Calculated properties

Task: estimate the result of a mean-field microkinetic model on r²SCAN+rVV10//rev-vdW-DF2 (worse than guessing on published processes) for thermal ALD of tungsten on W(110) with WO2Cl2 as the precursor, followed by O2 and then H2 (doses: 10 Pa for 2 s then 100 Pa for 10 s then 100 Pa for 10 s, with 5 s purges) (remark: this model missed its lab check; saturation is unsure, as dense layers rebuild the surface; no growth of W, with solid W17O47 favoured; that may be false, as this functional puts deposition too far uphill).
Answer: net growth per cycle (GPC) of W at 100 °C 0.00 atoms/nm², net growth per cycle (GPC) of W at 200 °C 0.00 atoms/nm², net growth per cycle (GPC) of W at 300 °C 0.00 atoms/nm² and net growth per cycle (GPC) of W at 400 °C 0.00 atoms/nm²